Simulation summary

Crystal, System, Method, Remark, Result
reaction RuO(PhEt)* → RuO* + PhEt* on Ru(0001), PhEt: ethylbenzene, harmonic transition-state theory on r2SCAN+rVV10//rev-vdW-DF2, the same calculation in rev-vdW-DF2 missed its lab check on barriers; DFT didn't follow the whole path; an earlier saddle may be higher, "log10(k1/s⁻¹), forward step, T = 200 °C 6.1; log10(k1/s⁻¹), forward step, T = 300 °C 7.3; log10(k1/s⁻¹), forward step, T = 400 °C 8.1; log10 of the site-normalized backward rate constant in s⁻¹ at unit coverages, 300 °C 2.1"
an adatom of Li on free-standing monolayer 2H-MoTe2, -, HSE06, not checked against measurements, binding energy of the free neutral atom to the sheet (positive if bound) 1.51 eV
Cp adsorbates on NbSi2(10-12) with Si termination, 2.05 nm² surface supercell, rev-vdW-DF2, -, "electron work function at a surface coverage of 3.9 nm⁻² 3.90 eV; adsorbate Bader charge, averaged over the adlayer, at 3.9 adsorbates/nm² -0.66 e; electron work function at a surface coverage of 4.4 nm⁻² 4.05 eV; adsorbate Bader charge, averaged over the adlayer, at 4.4 adsorbates/nm² -0.69 e; electron work function at a surface coverage of 5.9 nm⁻² 3.92 eV; adsorbate Bader charge, averaged over the adlayer, at 5.9 adsorbates/nm² -0.65 e"
amorphous Si2N2O, "reaction Si-O + H2O → Si-OH + H-O of one molecule with one Si-O bond, at one 1.64 Å bond picked as typical, with the attacked Si bonded to 1 O and 3 N, and the leaving O to 2 Si at an angle of 114° to the bond", r2SCAN+rVV10, this method missed its lab check on reaction energies; a learned potential made the glass; other bonds change too; the attacked bond doesn't fully break, ΔrG at 25 °C and gas partial pressures of 1 bar each 1.80 eV; ΔrG at 400 °C and gas partial pressures of 1 bar each 2.46 eV; ΔrG at 900 °C and gas partial pressures of 1 bar each 3.32 eV